r2SCAN ΔSCF gives a Zn atom (neighbours O at 1.99, 2.01, 2.08, 2.11 and 2.20 Å; nearest metal Zn at 2.86 Å) in amorphous In-Ga-Zn oxide (In:Ga:Zn = 5:1:3) (defect-free, quenched sample 5) (remark: not checked against measurements; a learned potential made the glass) a Zn 2p binding energy relative to the average for zinc in the defect-free film of -0.14 eV.
HSE06 ΔSCF on r2SCAN geometries predicts that a Zn atom (neighbours O at 1.90, 2.01 and 2.17 Å; H at 1.63 Å; nearest metal Zn at 2.62 Å; 1.63 Å from the defect) at an O vacancy holding two H (charge 0; as two H on metals; the missing O was bonded to 1 Ga and 3 Zn; nearest metals Ga at 1.6 Å, Zn at 2.1 Å, Zn at 2.2 Å, Zn at 3.0 Å and Zn at 3.5 Å) in amorphous gallium-zinc oxide (1:5 Ga:Zn) (remark: not checked against measurements; a learned potential made the glass; includes a lasting rearrangement of the glass) has a Zn 2p binding energy relative to the average for zinc in the defect-free film of -0.18 eV.
LAK ΔSCF on r2SCAN geometries gives a Zn atom (neighbours O at 1.91, 1.95 and 1.99 Å; H at 1.71 Å; nearest metal Zn at 2.82 Å; 1.71 Å from the defect) at an O vacancy holding two H (charge 0; as two H on metals; the missing O was bonded to 4 Zn; nearest metals Zn at 1.7 Å, Zn at 2.0 Å, Zn at 2.1 Å, Zn at 2.6 Å and In at 3.1 Å) in amorphous indium-zinc oxide (1:5 In:Zn) (remark: not checked against measurements; a learned potential made the glass) a Zn 2p binding energy relative to the average for zinc in the defect-free film of 0.13 eV.